Simulation summary

With transition-state theory on RPBE with r2SCAN+rVV10's prefactor, we obtain for an isolated Cu adatom on Cu(110) biaxially stretched by 1.5% (remark: not checked against measurements; the prefactor is assumed, and may be tenfold off) an adatom-surface atom exchange rate per path at 25 °C of 4.3e+06 s⁻¹, an adatom-surface atom exchange rate per path at 100 °C of 6.1e+07 s⁻¹, an adatom-surface atom exchange rate per path at 250 °C of 1.3e+09 s⁻¹ and an adatom-surface atom exchange rate per path at 400 °C of 6.7e+09 s⁻¹.